Computed values

[HSE06] Li₂BaIrBr₈ in P2/m: theoretical least direct gap = 1.09 eV